Computed values

r²SCAN predicts that Y3Fe2Ir4 (space group P-1) has a mean atoms-in-molecules (AIM) charge on Y of 1.65 e, a mean atoms-in-molecules (AIM) charge on Fe of 0.18 e and a mean atoms-in-molecules (AIM) charge on Ir of -1.33 e.